Calculated properties

Calculations on a Sn substitutional on Si (Sn_Si) in silicon(IV) sulfide (P2_1/c) (1 in 12) with HSE06+D3(BJ) yield a theoretical widest band gap in the vicinity of the Fermi level of 3.771 eV and a theoretical energy of the lowest unoccupied state relative to the highest occupied state of 3.771 eV.